Computed values

| Compound | Space group | Theory | Electronic DOS in a window of about ±0.4 eV centered on the Fermi energy [states/eV per atom] |
|---|---|---|---|
| B4N3P | C2/m | r²SCAN+SOC | 0.070 |